Simulation summary

Task: estimate the HSE06 result for the (110) surface of Cs2Ga2As2O (C2/m) (11.4 Å film).
Answer: calculated smallest direct gap 1.980 eV

Task: estimate the r²SCAN+D3(BJ) result for Pd4Au3Sn2(010) surface (C2/m) (4.1 Å film).
Answer: work function 4.81 eV